Computed values

Crystal; System; Functional; Remark; Result
the reaction IrCl(CO)3* → Ir(CO)3* + Cl* on Ir(111) precovered with 7.8 Si per nm²; 1.03 nm² cell; RPBE//rev-vdW-DF2; the surface itself rearranges; "apparent activation energy relative to the gas-phase reactant -0.91 eV; change in transition-state energy from the clean surface, with both energies relative to the gas 0.53 eV"
(CH3)3CNH2(ads) → CH3C(CH2)(CH3)NH2(ads) + H(ads) on Ru(0001) at a C2H5 precoverage of 4.9 nm⁻²; in-plane cell area 1.02 nm²; rev-vdW-DF2; "this method missed its lab check on clean surfaces' barriers; the layer has a lower arrangement that the search missed; the layer rearranges into a higher form than its reference, and a lower one may exist; the search may have missed a lower arrangement of the layer; any barrier to entering the layer is left out"; apparent activation energy relative to the gas-phase reactant 0.21 eV
dissociation of adsorbed CH3CH(CH3)OH into adsorbed CH3CH(CH2)OH and H on Br-precovered Mo(110) (5.3 Br atoms per nm²); in-plane cell area 1.12 nm²; r²SCAN+rVV10//rev-vdW-DF2; "the same calculation in rev-vdW-DF2 missed its lab check on clean surfaces' barriers; any barrier to entering the layer is left out"; apparent activation energy relative to the gas-phase reactant 0.01 eV
reaction Rh(EtCp)(chd)* → Rh(chd)* + (EtCp)* on Rh(211) precovered with 7.9 NH per nm²; 1.78 nm² cell, chd: 1,3-cyclohexadiene; RPBE//rev-vdW-DF2; only an estimate, as no saddle converged; apparent activation energy relative to the gas-phase reactant 3.40 eV
SiH3N(CH3)2* dissociating to SiH2N(CH3)2* + H* on Co/Si-terminated CoSi(100) at 0.6 iPr-dad/nm²; 1.56 nm² cell, iPr-dad: 1,4-diisopropyl-1,4-diazabutadiene; rev-vdW-DF2; this method missed its lab check on clean surfaces' barriers; apparent activation energy relative to the gas-phase reactant -1.93 eV
the reaction ScCp2Cl* → ScCp2* + Cl* on Al/Sc-terminated Al3Sc(111) precovered with 6.9 Cl per nm²; 2.03 nm² cell; RPBE//rev-vdW-DF2; "the barrier may be too high, as the path starts above the reactants' lowest state; any barrier to entering the layer is left out"; apparent activation energy relative to the gas-phase reactant 2.02 eV
reaction Cu(P(CH3)3)(acac)* → Cu(P(CH3)3)* + acac* on Al-terminated θ-CuAl2(001) precovered with 16.4 H per nm²; 1.83 nm² cell, acac: acetylacetonate; optB88-vdW//rev-vdW-DF2; "the same calculation in rev-vdW-DF2 missed its lab check on clean surfaces' barriers; the surface itself rearranges; the layer rearranges into a higher form than its reference, and a lower one may exist; may include a further rebuilding of the surface; further bonds break past the saddle"; apparent activation energy relative to the gas-phase reactant -2.02 eV
the reaction Si2H6* → 2 SiH3* on Si-terminated C54-TiSi2(111) precovered with 15.4 F per nm²; 1.36 nm² cell; r²SCAN+rVV10//rev-vdW-DF2; "the same calculation in rev-vdW-DF2 missed its lab check on clean surfaces' barriers; the layer has a lower arrangement that the search missed; the surface itself rearranges; counts from the reactant's rearranged layer; the top may be too high, as its layer is in a higher form than the reactant's; may include a further rebuilding of the surface; only an estimate, as no saddle converged"; apparent activation energy relative to the gas-phase reactant 2.80 eV
the reaction Ni(iPr-amd)2* → Ni(CH3CH(CH3)NC(CH3)NC(CH3)CH3)(iPr-amd)* + H* on Al/Ni-terminated NiAl(110) precovered with 7.3 CH3 per nm²; 1.64 nm² cell, iPr-amd: N,N'-diisopropylacetamidinate; RPBE//rev-vdW-DF2; -; apparent activation energy relative to the gas-phase reactant 2.64 eV
dissociation step *Co(CO)3(NO) → *Co(CO)2(NO) + *CO on the (110) facet of CoSi2 terminated by both Co and Si; -; r²SCAN+rVV10//rev-vdW-DF2; "the same calculation in rev-vdW-DF2 missed its lab check; the barrier may be far too high, as the path may not begin at the reactant's lowest pose; it probably has a faster way to split; the saddle is mainly another motion than the bond's breaking"; apparent activation energy relative to the gas-phase reactant -2.24 eV
reaction Ni(CH2CHCH2)(Cp)* → Ni(CH2CHCH2)* + (Cp)* on Ni/Si-terminated NiSi(111) precovered with 4.3 I per nm²; in-plane cell area 1.16 nm²; r²SCAN+rVV10//rev-vdW-DF2; "the same calculation in rev-vdW-DF2 missed its lab check on clean surfaces' barriers; the layer rearranges into a higher form than its reference, and a lower one may exist; any barrier to entering the layer is left out; DFT didn't follow the whole path"; apparent activation energy relative to the gas-phase reactant -0.23 eV
reaction RuCl2(CO)3* → RuCl2(CO)2* + CO* on Al-terminated RuAl(100) precovered with 5.6 CH3 per nm²; in-plane cell area 1.07 nm²; optB88-vdW//rev-vdW-DF2; "the same calculation in rev-vdW-DF2 missed its lab check on clean surfaces' barriers; the layer rearranges into a higher form than its reference, and a lower one may exist; any barrier to entering the layer is left out"; apparent activation energy relative to the gas-phase reactant -1.87 eV